At the HSE06 on r2SCAN geometries level, a Ga atom (bonded to 4 O; 2.50 Å from the defect) at interstitial H (charge -1; as a hydroxyl; nearest metals Ga at 2.5 Å, Ga at 2.5 Å, Ga at 2.5 Å, Zn at 2.6 Å and Ga at 3.2 Å) in amorphous oxide of Ga and Zn in the atomic ratio 5:1 (remark: such values missed their lab check; a learned potential made the glass; metals trap two of the electrons) shows a quadrupole coupling C_Q of ⁷¹Ga of -24.4 MHz. According to DFT-r2SCAN, a Ga atom (bonded to 4 O; 3.92 Å from the defect) at interstitial H (charge +1; as a hydroxyl; nearest metals Ga at 2.3 Å, Ga at 2.4 Å, Ga at 2.6 Å, Ga at 3.3 Å and Ga at 3.3 Å) in amorphous oxide of Ga and Zn in the atomic ratio 2:1 (remark: such values missed their lab check; a learned potential made the glass) has a quadrupole coupling C_Q of ⁷¹Ga of 18.6 MHz and a field-gradient asymmetry η of 0.84. According to DFT-r2SCAN, a Ga atom (bonded to 4 O; to 5 O without the defect; 3.92 Å from the defect) at an O vacancy holding one H (charge -1; as H on metal; the missing O was bonded to 3 Ga; nearest metals Ga at 1.8 Å, Ga at 1.8 Å, Ga at 2.6 Å, Ga at 3.4 Å and Ga at 3.5 Å) in amorphous oxide of In and Ga in the atomic ratio 1:5 (remark: such values missed their lab check; a learned potential made the glass; metals trap two of the electrons, and in HSE06 such forms are almost never as stable as charge +1; includes a lasting rearrangement of the glass) has a quadrupole coupling C_Q of ⁷¹Ga of -25.0 MHz and a field-gradient asymmetry η of 0.44.